We ran r2SCAN-D4 on a saddle from the learned potential OrbMol-v2 on the gas-phase abstraction PtF6 + SiH3 → PtF5 + SiH3F (remark: not checked against measurements; DFT didn't confirm this saddle; strong spin-orbit coupling is left out) and found that its transition-state electronic energy relative to the separated reactants (doublet path) is -388.0 kJ/mol.
We ran r2SCAN on r2SCAN+rVV10 geometries on intact adsorbed SiMe3Cl on clean RuAl(110) (coverage 1.00 per nm²) (remark: at best metastable, as a reacted form is lower) and found that its work function with the adsorbate is 3.64 eV.
When Be_Al at the unstable stacking fault along the 1/6[11-2] slip path on (111) in Al (space group Fm-3m) is calculated with RPBE on r2SCAN geometries (remark: not checked against measurements), the segregation energy (on the site nearest the fault plane, negative if bound) is 0.020 eV and the segregation energy (on the lowest site near the fault, negative if bound) is -0.011 eV.
When CrB-type MoB (r2SCAN structure, axes c < a < b) is calculated with HSE06 + Boltzmann transport with a constant mean free path (remark: not checked against measurements), the transverse orbital magnetoresistance Δρ/ρ (averaged over three axes, with field times mean free path at 100 T nm) is 0.74 %, the transverse orbital magnetoresistance Δρ/ρ (averaged over three axes, with field times mean free path at 1000 T nm) is 24 %, the longitudinal orbital magnetoresistance Δρ/ρ (averaged over three axes, with field times mean free path at 100 T nm) is 0.47 % and the longitudinal orbital magnetoresistance Δρ/ρ (averaged over three axes, with field times mean free path at 1000 T nm) is 16 %.
When a surface Al atom (bonded to 6 Ni and 4 Al, and to C of the adsorbate; level with the adsorbate-free surface's top heavy atom) beside reacted InMe3 (split into C2H6In (on Al and Ni) and CH3 (on Al and Ni)) on bare NiAl(110) (coverage 1.08 per nm²) is calculated with PBEsol ΔSCF on r2SCAN+rVV10 geometries (remark: its lab check passed, but had no case like this; other products may be lower), the core-level Al 2p3/2 binding-energy shift (relative to the substrate's own line) is 0.25 eV.
When the reaction MoOF5* + H2 → MoHOF4* + HF on a-HfO$_2$ surface (6.7 OH·nm⁻²) in the final state of MoF$_6$ → MoF$_5$* + F* (whose relaxed geometry includes transfer of one O from the surface to Mo) (1.19 nm² cell, gas at 10 Pa) is calculated with transition-state theory on HSE06-D3(BJ)//r2SCAN+rVV10 (remark: not checked against measurements; one patch of a glass that a learned potential made; the precursor's own reaction is doubtful; with estimated vibrations), the Arrhenius activation energy of desorption of the gaseous product (250 °C) is 0.47 eV and the log10 of the rate constant of desorption of the gaseous product in s⁻¹ (250 °C) is 11.3.
When a surface O atom (bonded to 3 Ti; level with the adsorbate-free surface's top heavy atom) beside reacted N2O (split into N2 (with no bond to the surface) and O (on Ti)) on TiN(111), with a full layer of O in the places of the next N, and H on one O in three (coverage 1.08 per nm²) is calculated with r2SCAN ΔSCF on r2SCAN+rVV10 geometries (remark: its lab check passed, but had no case like this; an idealized termination; other products may be lower), the core-level O 1s binding energy (from the Fermi level, calibrated to one measured line) is 530.37 eV.
When an In atom (bonded to 6 O; 3.84 Å from the defect) at an O vacancy holding two H (charge 0; as two H on metals; the missing O was bonded to 2 In and 1 Ga; nearest metals In at 2.0 Å, Ga at 2.0 Å, In at 2.9 Å, Ga at 3.6 Å and Ga at 3.9 Å) in amorphous InGaZnO$_4$ (a-InGaZnO$_4$) is calculated with DFT (r2SCAN) (remark: such values missed their lab check, which had only other elements; a learned potential made the glass; includes a lasting rearrangement of the glass), the quadrupole coupling C_Q of ¹¹⁵In is 280 MHz and the field-gradient asymmetry η is 0.61.
When the transition structure for RuH$_4$(PF$_3$)$_3$ formation from RuH$_2$(PF$_3$)$_3$ and H$_2$ by gas-phase oxidative addition (singlet path, step 2 of 2) is calculated with ωB97X-D3(BJ), the H-H distance (bond that the reaction breaks) is 1.60 Å, the H-H Mayer bond order (bond that the reaction breaks) is 0.12, the Ru-H distance (shorter bond that the reaction forms) is 1.61 Å, the Ru-H Mayer bond order (shorter bond that the reaction forms) is 0.80, the Ru-H distance (longer bond that the reaction forms) is 1.62 Å and the Ru-H Mayer bond order (longer bond that the reaction forms) is 0.76.
We ran r2SCAN+rVV10 on the reaction SiMe3* → SiMe2* + Me* (further dissociation; following SiMe3(NMe2) → SiMe3* + NMe2*; the grafted Si is bonded to three Cu of the surface) on clean (111) surface of Cu (0.88 nm² cell) and found that its Si-C distance at the transition state (a bond that the reaction breaks) is 2.74 Å and its lower bound on the transition state's imaginary frequency is 116 cm-1.
When the gas-phase dissociative electron attachment e⁻ + Si(nBu)F2 → Si(nBu)F + F⁻ is calculated with CCSD(T)//ωB97X-D3(BJ) (remark: not checked against measurements), the thermochemical threshold energy at 0 K is 1.84 eV.
We ran harmonic transition-state theory on r2SCAN+rVV10//rev-vdW-DF2 on the bond scission of adsorbed CH$_2$CHCH$_2$ that gives CH$_2$CHCH* and H* on ruthenium (0001) (remark: the same calculation in rev-vdW-DF2 missed its lab check on barriers) and found that its log10 of the forward rate constant in s⁻¹ (200 °C) is 11.1, its log10 of the forward rate constant in s⁻¹ (300 °C) is 11.4, its log10 of the forward rate constant in s⁻¹ (400 °C) is 11.7 and its log10 of the backward rate constant in s⁻¹ (300 °C, per site at unit coverages) is 7.3.